First-principles data

## amorphous InGaZnO4 of low density (5.24 g/cm³), Ga atom (bonded to 4 O; 3.77 Å from the defect) at an O vacancy (charge +2; the missing O was bonded to 2 Ga and 1 Zn; nearest metals Ga at 1.8 Å, Ga at 2.0 Å, Zn at 2.3 Å, Zn at 3.0 Å and Zn at 3.7 Å)
HSE06 on r²SCAN geometries results
remark: such values missed their lab check; a learned potential made the glass; includes a lasting rearrangement of the glass
⁷¹Ga quadrupole coupling C_Q (eQV_zz/h): -18.7 MHz